Calculated properties

When FeCu3 in P4/mmm is calculated with r²SCAN, the worst-axis ρ_0λ is 14.7 ×10⁻¹⁶ Ω m². When Sc2TiCu in P4/mmm is calculated with r²SCAN, the average spin moment per Ti atom including induced moments is 2.34 μB. We ran r²SCAN on columbite-type CaNb2O6 and found that its electron DOS effective mass is 12 m0, its conduction band effective density of states N_c at 300 K is 1e+21 cm⁻³, its energy separation to the next conduction band is 0.00 eV, its effective hole mass is 3.6 m0, its valence band DOS mass is 5.5 m0 and its effective density of states in the valence band at 300 K is 3.2e+20 cm⁻³. We ran r²SCAN+rVV10 on C18H18N4O10S2 in No. 2 and found that its electron mass parallel to the a-axis is 2.1 m0, its electron effective mass at 12° from the b axis is 3.8 m0 and its electron effective mass along a direction 7° from the reciprocal axis c* is 11 m0.